Simulation summary

1. CuCo₃LaC (P6/mmm, #191), point defect Ge_C, 1/6 substitution: HSE06 density of electronic states g(E) within roughly 0.4 eV on either side of the Fermi level 0.380 states/eV per atom
2. Ga₂Zr₅Sb (Fmmm, #69), point defect Ga_Zr (q = 0) (11-fold site), 32-atom supercell: r2SCAN average outward relaxation of the first-neighbor shell around the defect -0.015 Å, maximum host-atom displacement 0.226 Å
3. MoSi2-type AlCr₂, point defect Ca_Cr, 1/18 substitution: TASK density of electronic states g(E) within roughly 0.4 eV on either side of the Fermi level 0.700 states/eV per atom
4. Sc6CN2, (100) film, about 14 Å thick (on the ordered crystal's own axes): PBEsol lattice parameter along the a axis 3.226 Å, cell parameter along the b axis 6.510 Å, average distance from each atom to its closest neighbor 2.192 Å, height difference Δz between the highest and lowest atoms 11.44 Å
5. Mg2Pd3Cu3 (Pmmm), Li substituting for Cu (next to 4 Cu, 4 Mg and 4 Pd), 1 in 12: r2SCAN density of electronic states g(E) within roughly 0.4 eV on either side of the Fermi level 0.239 states/eV per atom
6. Hf₆N₂O (P3̄1m, #162), point defect P_N, 1/6 substitution: PET-OMat-S (machine-learned potential) ΔE_sub 2.38 eV
7. AgRbS₃ (C2/c, #15): TASK harmonic mean of the directional hole effective masses 3.515 m₀
8. Rh₄RuHf₅(110) (P4/mmm, #123), 7.0 Å thin film: r2SCAN density of electronic states g(E) within roughly 0.2 eV on either side of the Fermi level 0.516 states/eV per atom